Calculated properties

## gas-phase dissociative ionization e⁻ + GaMe3(NMe3) → GaMe3⁺ + NMe3 + 2 e⁻
PBE0-D3(BJ)//ωB97X-D3(BJ) results
remark: not checked against measurements
thermochemical reaction threshold ΔE(0 K): 9.27 eV

## interstitial oxygen in low-density amorphous InGaZnO₄ (5.24 g/cm³), peroxide site, bond lengths at q = 0: O(1)–Zn 2.11 Å, O(1)–In 2.21 Å, O(2)–Ga 1.90 Å, O(2)–In 2.25 Å
DFT-HSE06 results
remark: a learned potential made the glass; not checked against measurements, and a related check on crystals missed; a single hole may be bound too weakly; one site in one model
effective correlation energy U: -0.40 eV

## alpha-quartz SiO2 (P3221), F on O's site next to interstitial H, charge +1, spin 1/2, about C1 symmetry, nucleus: O with 2 Si at 1.59 to 1.64 Å, 2.34 Å from the atom with the most spin
DD-PBE0 on HSE06 geometries results
remark: this charge is never the stable one
isotropic hyperfine parameter a for ¹⁷O: -13.2 MHz
anisotropic ¹⁷O hyperfine coupling constant b (A∥ = a + 2b): -9.86 MHz
¹⁷O nuclear quadrupole coupling e²Qq/h: -5.33 MHz
local spin population from Voronoi analysis: 0.049 electrons

## free-standing HfO₂ slab (parent phase: antipolar orthorhombic Pbca, orientation: (100), cation layers: 6), hkl in the 10.0 × 5.2 × 5.0 Å cell setting, O → 2 F substitution at a coverage of 1 per 26 Å² on each surface
one-shot HSE06 on r2SCAN+rVV10 orbitals and geometries results
remark: not checked against measurements; the k-mesh can miss a band edge
two-surface average ionization energy (IE): 9.83 eV
χ (mean of both faces): 3.71 eV
computed energy band gap (counting any surface states): 6.1 eV

## the aqueous cleavage of the Si-N bond of Si(NH2)3-NH2 (a cluster model of silicon nitride) by OH⁻ with N(CH3)4⁺, 3 further explicit waters, etchant at 1 mol/L, its parts already together, associative path
LC-ωPBE-D3(BJ)/SMD//B3LYP-D4 results
remark: this method missed its lab check; the change with temperature is unreliable; ωB97M-V's Si-N barriers are far below those from measured etch rates
log10 of the pseudo-first-order Eyring rate constant per bond in s⁻¹ at 80 °C and 1 mol/L preassociated etchant: 0.8

## lone Pd adatom at a step of W(110) whose edge runs along a close-packed row
r2SCAN+rVV10 results
remark: this method missed its lab check on metal adatoms; the slab's magnetism may be an artefact
adsorption energy at the step foot, relative to the free atom (negative = bound): -5.323 eV

## zinc–mercury neutral-atom pair in isolation, spin treatment: unrestricted, state: lowest found
scalar-relativistic r2SCAN results
Nα − Nβ at R = 0.35 Å: 2
Nα − Nβ at R = 0.4 Å: 2
Nα − Nβ at R = 0.45 Å: 2
Nα − Nβ at R = 0.5 Å: 2
Nα − Nβ at R = 0.6 Å: 2
Nα − Nβ at R = 0.7 Å: 2

## loss of one Cl atom from adsorbed MoO₂Cl to the Mo(110) surface, leaving MoO₂* and Cl*
harmonic transition-state theory on r2SCAN+rVV10//rev-vdW-DF2 results
remark: the same calculation in rev-vdW-DF2 missed its lab check on barriers; the saddle is mainly another motion than the bond's breaking
log10(k1/s⁻¹), forward step, T = 200 °C: 9.7
log10(k1/s⁻¹), forward step, T = 300 °C: 10.2
log10(k1/s⁻¹), forward step, T = 400 °C: 10.5
log10 kb (s⁻¹ per site, unit coverages) at 300 °C: 6.4

## gaseous InMe3(PMe3), name: trimethyl(trimethylphosphine)indium
binary-encounter-Bethe (BEB) theory on Hartree-Fock orbitals with an ωB97M-V threshold results
remark: not checked against measurements
maximum total EI cross section: 25.9 Å²
position of the maximum in the electron ionisation cross-section: 72 eV

## beta-trisilicon tetranitride, interstitial Fe diffusion, path: the lowest for long-range travel along one line, charge 0
DFT-r2SCAN results
remark: the supercell may bias an open shell's anisotropy; not checked against measurements
ΔP_min, lowest principal value of the transition-state elastic dipole tensor less the orientational average of the ground-state one (P > 0 for expansion): 0.2 eV
intermediate principal value of the saddle-point elastic dipole tensor relative to the orientation-averaged ground state (positive = expansive): 2.1 eV
highest principal value of the activation elastic dipole tensor (saddle point minus orientation-averaged ground state, positive for expansion): 4.9 eV

## near-interface Ga dangling bond with three N back-bonds at Si₃N₄ on both polar faces of GaN, 0.6 Å into the GaN from interface 1, the Ga face, (0001), of GaN against Si3N4, total charge 0, reaction: Ga-H + H′2 → Ga-H′ + HH′
r2SCAN+rVV10 + transition-state theory with a kT/h prefactor results
remark: one path at one site in one model; the H2 is bound to the site; not checked against measurements
decadic logarithm of the forward rate constant in 1/s, corrected for zero-point energy, at 125 °C: 3.3
decadic logarithm of the forward rate constant in 1/s, corrected for zero-point energy, at 400 °C: 7.4

## B at the Rh(111)/TaN(0001) coincidence interface with N-terminated WC-type TaN, A = 1.00 nm² per solute, coincidence lattice of 16:13 surface meshes, azimuthal rotation 13.9°, TaN strained by 1.5% and 1.5%
DFT-PBEsol results
remark: the same calculation in r2SCAN missed its lab check; an idealized interface, with no sites tried inside the TaN; the fracture surfaces are metastable
ΔW_sep per solute atom (Rice-Wang), solute on the Rh fracture surface, negative for embrittlement: -0.04 eV

## Si (Fd-3m), interstitial Ni at the 90° Shockley partial, Burgers vector 1/6⟨112⟩, line along ⟨110⟩, glide plane (111), core structure: glide set, with the double-period reconstruction, one defect per 15.4 Å of line
HSE06 on r2SCAN geometries results
remark: the same calculation in r2SCAN missed its lab check
defect–dislocation interaction energy, attraction counted as positive, Fermi energy 0.09 eV above the valence band edge: 0.58 eV
defect–dislocation interaction energy, attraction counted as positive, Fermi energy 0.97 eV above the valence band edge: 0.58 eV

## an isolated pair of neutral O and Pb atoms, lowest electronic state found, spin-unrestricted
scalar-relativistic MP2 results
remark: unlike r2SCAN's
Nα − Nβ at R = 1.1 Å: 0.00

## dissociative electron capture by gaseous GaOBr to give GaBr + O⁻
ωB97M-V//ωB97X-D3(BJ) results
remark: not checked against measurements; unsure, as CCSD(T) disagrees
thermochemical reaction threshold ΔE(0 K): 1.47 eV

## RuO₄ adsorption on clean P4_2/mnm TiO₂(110), molecularly adsorbed at 0.87 per nm²
r2SCAN+rVV10 results
remark: not checked against measurements; depends on the slab's thickness
E_slab+ads − E_slab − E_ads,free: -1.05 eV